DFT results

Ni3Si (space group Pm-3m), interstitial Ar, most stable site, Ar takes a site of Si and pushes that atom out, Ar next to 11 Ni and 1 Si, one Si atom moved from its own site to a site of Ni, host Ni displaced off the lattice sites | DFT (r2SCAN) | shortest argon-nickel distance 2.28 Å | shortest argon-silicon distance 2.92 Å | off-center displacement of Ar from the vacancy at the nearest ideal Si site 0.35 Å | distance from Ar to the nearest Ni vacancy 2.7 Å